Computed values

crystal & case & functional & remark & ΔH(298 K) relative to separated reactants [kJ mol⁻¹] \\
\hline
reactant complex of the gas-phase reaction Ru(chd)(CO)2 + Si(OH)(NH2)3 → RuH(OSi(NH2)3)(chd)(CO)2 & singlet; second reactant: a molecular model of a silanol on nitride; surface modeled: silicon nitride; chd: 1,3-cyclohexadiene & r2SCAN-D4//ωB97X-D3(BJ) & not checked against measurements & -108.6 \\
an intermediate of the gas-phase ligand exchange TaBr5 + BH3 → TaHBr4 + BH2Br & singlet, with both the old and the new bonds & r2SCAN-D4//ωB97X-D3(BJ) & not checked against measurements & -80.1 \\
product complex of the gas-phase reaction Si(CH3)3(N(CH3)2) + Si(NH2)(OSiH3)3 → Si(CH3)3(NHSi(OSiH3)3) + HN(CH3)2 & singlet; second reactant: a molecular model of an amino group on oxide; surface modeled: silicon oxynitride & PBE0-D3(BJ)//ωB97X-D3(BJ) & not checked against measurements & -58.8 \\
the reactant complex of the gas-phase reaction CoCp(CO) + SiH(OSiH3)3 → CoH(Si(OSiH3)3)Cp(CO) & triplet; second reactant: a molecular model of a hydride; surface modeled: silica & ωB97M-V//ωB97X-D3(BJ) & not checked against measurements & -43.7 \\
pre-reaction complex of the gas-phase ligand exchange HfF4 + SiH3N(CH3)2 → Hf(N(CH3)2)F3 + SiH3F & spin-zero state & ωB97M-V//ωB97X-D3(BJ) & not checked against measurements & -94.4 \\
pre-reaction complex of the gas-phase ligand exchange WCl5 + Zn(C2H5)2 → W(C2H5)Cl4 + Zn(C2H5)Cl & doublet spin state & PBE0-D3(BJ)//ωB97X-D3(BJ) & not checked against measurements; strong spin-orbit coupling is left out & -23.1 \\
the reactant complex of the gas-phase ligand exchange AlH(CH3)2 + SiH3N(CH3)2 → AlH(N(CH3)2)(CH3) + SiH3CH3 & singlet & PW6B95-D3(BJ)//ωB97X-D3(BJ) & not checked against measurements & -98.3 \\
product adduct in the gas-phase ligand-exchange reaction of HfCl4 with Si2H6 to give HfHCl3 and SiH3SiH2Cl & spin-zero state & r2SCAN-D4//ωB97X-D3(BJ) & not checked against measurements & 95.9 \\
the product complex of the gas-phase silylation Ru(Me-amd)2(CO)2 + Si2H6 → Ru(Me-amd)(SiH3)(CO)2 + SiH3N(C(CH3)(NCH3))(CH3) & singlet; Me-amd: N,N'-dimethylacetamidinate & PW6B95-D3(BJ)//ωB97X-D3(BJ) & not checked against measurements & -106.7 \\
reactant complex of the gas-phase reaction Si(CH3)2(N(CH3)2)2 + Si(OH)(CH3)(OSiH3)2 → Si(CH3)(OSiH3)2(OSi(CH3)2(N(CH3)2)) + HN(CH3)2 & singlet; second reactant: a molecular model of a silanol beside a methyl; surface modeled: a low-k organosilicate & r2SCAN-D4//ωB97X-D3(BJ) & not checked against measurements & -50.2 \\
product adduct in the gas-phase ligand-exchange reaction of ZrF4 with AlI3 to give ZrF3I and AlFI2 & spin-zero state & PBE0-D3(BJ)//ωB97X-D3(BJ) & not checked against measurements & -123.5 \\
product adduct in the gas-phase ligand-exchange reaction of VOCl3 with Al(CH3)3 to give VO(CH3)Cl2 and Al(CH3)2Cl & spin-zero state & PBE0-D3(BJ)//ωB97X-D3(BJ) & not checked against measurements & -113.6 \\
reactant complex of the gas-phase reaction HfCpCl3 + Si(OH)(OSiH3)3 → HfCp(OH)Cl2 + SiCl(OSiH3)3 & singlet; second reactant: a molecular model of a lone silanol; surface modeled: silica & ωB97M-V//ωB97X-D3(BJ) & not checked against measurements & -65.9 \\
intermediate species in the vapor-phase ligand exchange of Al(C2H5)3 with BH3 producing AlH(C2H5)2 and BH2CH2CH3 & spin multiplicity 1, containing both the breaking and the forming bonds & r2SCAN-D4//ωB97X-D3(BJ) & not checked against measurements & -161.2 \\
the reactant complex of the gas-phase reaction HfCpCl3 + Si(OOH)(OSiH3)3 → Hf(OOSi(OSiH3)3)CpCl2 + HCl & singlet; second reactant: a molecular model of a hydroperoxide; surface modeled: silica & r2SCAN-D4//ωB97X-D3(BJ) & not checked against measurements & -48.3 \\
pre-reactive complex for the silylation reaction AlCl3 + SiH2Cl2 → Al(SiHCl2)Cl2 + HCl in the gas phase & spin-zero state & r2SCAN-D4//ωB97X-D3(BJ) & not checked against measurements & -41.8 \\